Calculated properties

Crystal, System, Theory, Remark, Result
"Si(100)(2×1)-Cl, one Cl atop each dimer atom", "etch step Cl2(g) → Cl (held as an anion, near the surface but with no covalent bond to it) + Cl (on the site's own Si and its neighbour Si), with the surface's Si-Si parted (the first reaction of Cl2 near the Si-Si back bond of (*Si)2(*SiCl)SiCl), 1.18 nm² slab cell", rev-vdW-DF2//r2SCAN+rVV10, r2SCAN+rVV10 missed its lab check on barriers; another bond may react more easily, E_a from the adsorbed state 0.56 eV; transition state energy with respect to the separated reactants 0.40 eV; energy barrier for the back reaction 0.61 eV; largest cumulative energy rise between any state and a later one on the reaction pathway 0.56 eV
"Cl/Si0.5Ge0.5(100)-(2×1) (two Cl per dimer, one on each atom)", "reaction GeH4 → GeH3* + H*, in-plane cell area 1.22 nm²", r2SCAN+rVV10, this method missed its lab check on barriers; one random arrangement of the alloy, activation barrier relative to the adsorbed state 1.79 eV; E_TS relative to the separated reactants 1.65 eV